Calculations on AlBrCl2* → AlBrCl* + Cl* on the Al-terminated D0₂₃ ZrAl3(110) surface with optB88-vdW//rev-vdW-DF2 (remark: this method puts whole depositions too far uphill) yield a reaction energy at infinite separation of the adsorbed species of -0.01 eV.